Calculated properties

Crystal  Space group  Case  Method  Result
TlHg3Cd3GeSb3Se12  R3  (02-21) surface  r2SCAN+rVV10  surface energy γ 0.45 J m-2
3R β-In2Se3  -  -  r2SCAN+rVV10  total magnetic moment per atom 0.00 μB/atom
La3Pd8Sb4  Fm-3m  -  r²SCAN  enthalpy of formation -0.87 eV/atom
Ag1 Cu1 O3  Cc  -  r²SCAN  V/N 11.2 Å³ per atom
Au4 Ga30 Pr1 Pt1 Y4  P4/m  -  r²SCAN  V/N 19.1 Å³ per atom
Cu1 Ge1 Mg2 Ni1 P1  Pmm2  spin-orbit: if heavy  r²SCAN  r2SCAN resistivity of a square wire of width 8 nm at 300 K, including any spin-orbit correction 28.6 μΩ·cm
Nb1 Ni2 Zn1  Fm-3m  gap: HSE06  Meep, on r2SCAN  mask-induced best-focus difference between two pitches 8.8 nm; image contrast of the mask's dense lines 94.8 %
PdPb2Bi2  P4/nmm  -  isotropic Eliashberg theory in r2SCAN  isotropic Eliashberg T_c 5.9 K